Computed values

HSE06-D3(BJ)//r2SCAN+rVV10 with a CCSD(T) cluster correction run on β-Si₃N₄(0001) (OH: 6.0 nm⁻², NH: 6.0 nm⁻²), etch step (*N)2(*NH)SiF + HF(g) + NH3(g) → (*N)(*NH)SiF2 + *NH + NH3(g) (HF breaking the Si-N back bond (to *N), with NH3 as the proton's relay), computational cell spanning 1.50 nm² in the surface plane (remark: r2SCAN+rVV10 missed its lab check on barriers; a proton is already shared or passed in the adsorbed state; the surface is metastable, as it has a lower form) finished: activation barrier relative to the adsorbed reactants = 1.16 eV